{"formula": "Si2N2O", "sg": "Cmc21", "case": "Ni on Si's site, charge -1, spin 3/2, about C1 symmetry, nucleus: N with 2 Si at 1.68 Å and 1 Ni at 1.88 Å, 1.88 Å from the atom with the most spin, mean of 2 alike", "xc": "HSE06 hybrid DFT", "¹⁴N isotropic hyperfine coupling constant [MHz]": 12.9, "¹⁴N dipolar HFCC A_dip (A∥ = A_iso + 2A_dip) [MHz]": 2.06, "quadrupolar coupling constant CQ for nitrogen-14 [MHz]": -1.69, "asymmetry parameter η": 0.08, "integrated spin magnetization in the atom's Voronoi volume [electrons]": 0.195, "atomic s spin population ρs (PAW sphere) [electrons]": 0.015}
{"formula": "Ir-on-Ir(211) thermal ALD (Ir(hfac)(CO)2 → O3)", "case": "doses: 10 Pa for 2 s then 100 Pa for 10 s, with 5 s purges, hfac: hexafluoroacetylacetonate", "xc": "a mean-field microkinetic model on optB88-vdW//rev-vdW-DF2 (worse than guessing on published processes)", "remark": "this model missed its lab check; every site acts as a step edge in the model; the precursor already loosens a ligand as it lands; the model has no sink for the precursor's carbon, so any that stays limits growth; crowding rests on a rough rule; saturation is unsure, as dense layers rebuild the surface; self-limited growth; the outcome rests on a by-product's vapour pressure, which is very unsure", "net Ir growth per cycle at 400 °C [atoms/nm²]": 4.8}
{"formula": "Ga on Hf's site near the interface of amorphous HfO2 on amorphous InGaZnO4", "case": "0.6 Å into the amorphous HfO2 from interface 2, at a site bonded to 8 O", "xc": "HSE06 hybrid DFT", "remark": "one site in one model", "spin-only total magnetic moment of the supercell, charge state 0 [Bohr magnetons]": 1, "closest-neighbor bond length of the Ga atom, to O, charge state 0 [angstrom]": 1.889, "IAO charge on the gallium atom (q = 0) [e]": 1.03, "highest Hirshfeld atomic spin density, on O, q = 0 [Bohr magnetons]": 0.49}
{"formula": "a-InGaZnO (In:Ga:Zn = 5:1:3)", "case": "O atom (bonded to 2 In and 2 Zn; 2.98 Å from the defect) at interstitial H (charge -1; as H on metal; nearest metals Zn at 1.7 Å, In at 1.9 Å, Zn at 2.6 Å, In at 3.2 Å and In at 3.3 Å)", "xc": "HSE06 on r2SCAN geometries", "remark": "such values missed their lab check; a learned potential made the glass; usually not the lowest form at this charge; includes a lasting rearrangement of the glass", "oxygen-17 quadrupolar coupling C_Q [MHz]": -2.35}
{"formula": "amorphous In-Ga-Zn oxide (In:Ga:Zn = 2:1:2)", "case": "O atom (of those within 4 Å) whose 1s level changes most at an O vacancy (charge +2)", "xc": "r2SCAN with a full core hole", "remark": "such values missed their lab check; a learned potential made the glass; some sites include a lasting rearrangement of the glass", "mean change in the oxygen K-edge X-ray absorption onset energy of the same atom on introducing the defect (3 sites coordinated to 2 In and 2 Zn) [eV]": -0.35, "mean change in the oxygen K-edge X-ray absorption onset energy of the same atom on introducing the defect (3 sites coordinated to 3 In and 1 Zn) [eV]": 0.13, "O K-edge XANES onset-energy shift relative to the defect-free host at the same atom, averaged over the 4 sites coordinated by 1 In, 1 Ga and 1 Zn [eV]": -0.05, "mean O K-edge XAS centroid shift over 31 sites, relative to the same atom in the defect-free structure [eV]": -0.05, "change in centroid energy of an atom's O K-edge absorption on introducing the defect, lowest of 31 sites [eV]": -0.65, "O K-edge XANES centroid shift vs. the same atom without the defect (max of 31 sites) [eV]": 0.54}
{"formula": "cubic diamond (carbon)", "case": "substitutional Ir dopant, charge state -1", "xc": "DFT (PBEsol)", "remark": "from a small supercell, whose images affect the defect strongly; the force constants are rough", "bond-stretching force constant k between Ir and its nearest C neighbor [eV/Å²]": 37.9, "radial force constant kr between Ir and each of the 2nd to 4th closest neighbouring C atoms [eV/Å²]": 31.5}
{"formula": "surface reaction Ta(NH2)I3(ads) + H(ads) → Ta(NH2)I2(ads) + HI(ads) on N-terminated ε-TaN(10-11)", "xc": "harmonic transition-state theory on RPBE//rev-vdW-DF2", "remark": "the path's real top is probably higher; only an estimate, as no saddle converged", "log10 of the forward rate constant in s⁻¹ at 200 °C, per site at unit coverages": -7.3, "log10 of the forward rate constant in s⁻¹ at 300 °C, per site at unit coverages": -3.8, "log10 of the forward rate constant in s⁻¹ at 400 °C, per site at unit coverages": -1.3, "log10 of the site-normalized backward rate constant in s⁻¹ at unit coverages, 300 °C": 9.8}
{"formula": "0.5 ML O(3-fold hollow)/W(110)-(2×1)", "case": "surface W atom (bonded to 2 O and 10 W, and to N of the adsorbate; 1.1 Å below the adsorbate-free surface's top heavy atom) beside the adsorbed product of the step SiMe3(NMe2) → SiMe3* + NMe2*, adsorbed at an areal density of 0.88/nm²", "xc": "r2SCAN ΔSCF on r2SCAN+rVV10 geometries", "remark": "its lab check passed, but had no case like this; the product may have lower forms", "EB(W 4f7/2) (EF = 0, calibrated to one experimental line) [eV]": 31.80, "W 4f7/2 BE shift from the substrate signal [eV]": 0.41, "W 4f7/2 BE shift from the substrate line (initial-state part only) [eV]": 0.48, "core-hole screening contribution to the W 4f7/2 BE shift relative to the substrate signal [eV]": -0.07}
{"formula": "amorphous HfO2 with 6.7 OH per nm²", "case": "C atom (bonded to N and 3 C) of intact adsorbed tBuNH2, coverage 0.84 per nm²", "xc": "r2SCAN+rVV10", "remark": "one small patch, and a learned potential made the glass", "d(C–N) [angstrom]": 1.49, "shortest C-C bond distance [angstrom]": 1.52, "max. C-C bond distance [angstrom]": 1.53, "Δz above the uppermost heavy atom of the adsorbate-free surface [angstrom]": -0.1}
{"formula": "SiH3CH3(a) → SiH2CH3(a) + H(a) on Si-terminated Mo3Si(110) predosed to a coverage of 17.7 F atoms/nm²", "case": "surface cell area 1.35 nm²", "xc": "harmonic transition-state theory on RPBE//rev-vdW-DF2", "remark": "the surface itself rearranges; the layer rearranges into a higher form than its reference, and a lower one may exist; an adsorbed state may be short-lived", "log10 of the site-normalized backward rate constant in s⁻¹ at unit coverages, 300 °C": 2.2}
{"formula": "AlI3 on the Al-terminated (110) surface of γ-TiAl bearing 17.5 F atoms per nm²", "case": "surface cell area 1.37 nm²", "xc": "rev-vdW-DF2", "remark": "the surface itself rearranges; the layer rearranges into a higher form than its reference, and a lower one may exist; it may split as it lands; the layer has a lower arrangement that the search missed; the search may have missed a lower arrangement of the layer; may include a further rebuilding of the surface", "adsorbate net charge from Bader charge analysis [e]": 0.17, "adsorbate-induced work function change [eV]": 0.10, "highest-frequency harmonic mode of the adsorbate [cm-1]": 421}
{"formula": "gas-phase reaction Mo((CH3)3CN)2(N(CH3)2)2 + SiH3OH → Mo((CH3)3CN)2(N(CH3)2)(OSiH3) + HN(CH3)2", "case": "second reactant: a molecular model of a lone silanol, in its smallest model; surface modeled: silica", "xc": "transition-state theory with Eckart tunneling on ωB97M-V//ωB97X-D3(BJ)", "remark": "not checked against measurements; overstated, as the saddle lies below the reactants", "decadic logarithm of the fraction of reactive collisions in the infinite-pressure limit at 100 °C": -5.7, "decadic logarithm of the fraction of reactive collisions in the infinite-pressure limit at 200 °C": -5.9, "decadic logarithm of the fraction of reactive collisions in the infinite-pressure limit at 300 °C": -6.1, "decadic logarithm of the fraction of reactive collisions in the infinite-pressure limit at 400 °C": -6.2}
{"formula": "an O vacancy near the interface of Si2N2O on Si(001)", "case": "2.3 Å into the amorphous Si2N2O from interface 1, at a site bonded to 2 Si", "xc": "r2SCAN meta-GGA", "remark": "one site in one model; shallow levels aren't counted", "most stable charge state over the full Si bandgap [e]": 0.00}
{"formula": "dmbd adsorbed on Al/Ru-terminated RuAl(110)", "case": "dmbd: 2,3-dimethylbutadiene", "xc": "detailed balance with unit sticking on r2SCAN+rVV10//rev-vdW-DF2", "remark": "the same calculation in rev-vdW-DF2 missed its lab check on binding energies; the slab's lower magnetic state isn't used", "log10(k_des/s⁻¹) at 200 °C": -7.2, "log10(k_des/s⁻¹) at 300 °C": -2.8, "log10(k_des/s⁻¹) at 400 °C": 0.3}
{"formula": "pristine copper (111) substrate", "case": "C atom (in a molecule with no bond to the surface; bonded to 2 H and 2 C) of intact adsorbed Si(nPr)Cl3, adsorbed at an areal density of 1.14/nm²", "xc": "r2SCAN ΔSCF on r2SCAN+rVV10 geometries", "remark": "not checked against measurements; at best metastable, as a reacted form is lower", "core-level C 1s binding-energy shift (relative to C bonded to 2 H and 2 C in gaseous Si(nPr)Cl3, after adding the adsorbate-free surface's work function) [eV]": -1.13, "initial-state part of the C 1s shift (relative to C bonded to 2 H and 2 C in gaseous Si(nPr)Cl3, after adding the adsorbate-free surface's work function) [eV]": 0.51, "final-state (screening) part of the C 1s shift (relative to C bonded to 2 H and 2 C in gaseous Si(nPr)Cl3, after adding the adsorbate-free surface's work function) [eV]": -1.64}
{"formula": "bare Ru(0001)", "case": "one impact of a neutral 35 eV Ar atom, incident along the normal, on a line that passes 0.77 Å from Ru at the top and 1.30 Å from Ru 2.0 Å below the top, slab at 0 K, depths below the host's highest atom, negative above it", "xc": "r2SCAN molecular dynamics", "remark": "one trajectory, not a mean", "PE gain (t = 129.3 fs) [eV]": 14.42}